Simulation summary

AsGeV [P4/nmm]; r2SCAN; theoretical bandgap energy: 0.00 eV
Cs2F6FeTl [Fm-3m]; GW (G0W0@r²SCAN); theoretical bandgap energy: 5.24 eV
Li2S2 [P4_2/mnm]; r2SCAN; theoretical bandgap energy: 2.03 eV
Au2BaGaSi [P4/nmm]; r2SCAN; theoretical bandgap energy: 0.00 eV